Calculated properties

C4 Ta1 Ti2 W1 (space group #156); r²SCAN; calculated energy band gap 0.00 eV
Ag2 Pd3 Zn1 (space group #123); GGA-PBEsol; calculated energy band gap 0.00 eV
ScAl2N3 (space group Cmc21); HSE; calculated energy band gap 3.92 eV
In1 Lu1 Se2 (space group #160); r2SCAN0; calculated energy band gap 1.80 eV